Task: estimate the RPBE at r2SCAN's lattice result for the boron-silicon pair (B_Al–Si_Al) in wurtzite AlN (charge state 0, C1 symmetry).
Answer: average B–N bond length over 3 bonds to the defect B 1.588 angstrom and defect bond length d_Si-N (shortest) 1.698 angstrom